formula & space group & method & theoretical direct band gap with SOC [eV] \\
\hline
monoclinic ZnSn$_{3}$P$_{4}$O$_{14}$ & P2$_{1}$/c & DFT-r2SCAN & 2.40 \\